Calculated properties

With hybrid DFT (HSE06), we obtain for Sb3AsN4O4 (No. 1) (remark: doubtful: it includes the strain energy of another functional's geometry) an energy relative to the composition-weighted average of SbNO and AsNO in their Cc forms of -0.069 meV per atom.